Nd2O2(SO4) (C2/c): calculated and measured properties

Density. Calculations give 5.97 g/cm³ with r²SCAN+rVV10. Measurements give 6.11 g/cm³ (X-ray density) and 6.1 g/cm³ (directly measured, not X-ray density).